Calculations on CsIn3Sb2Te2 [I-4m2] with r²SCAN+rVV10 yield a computed band gap of 0.55 eV. As measured, CdS (P63mc) has a thermal conductivity of 0.2 W/(cm K) (wurtzite, along c). Calculations on wurtzite cadmium sulphide [P63mc] (temperature: 300) with HSE06 yield a lattice thermal conductivity along c at 300 K by the Boltzmann equation in HSE06 of 17.76 W/(m K).